DFT results

[r2SCAN on HSE06 geometries] OZn, sulfur substitutional on oxygen (S_O), charge +1, spin 1/2, about C1 symmetry, nucleus: Zn with 3 O at 1.93 to 1.94 Å and 1 S at 2.28 Å, 2.28 Å from the atom with the most spin, the lower in isotropic coupling's size of 2 such (remark: this charge is never the stable one; not fully relaxed; probably depends on the cell's size; sensitive to the k-mesh; the isotropic part lacks core polarization): isotropic ⁶⁷Zn hyperfine coupling a = -9.23 MHz, axial ⁶⁷Zn hyperfine coupling b (A∥ = a + 2b) = 1.73 MHz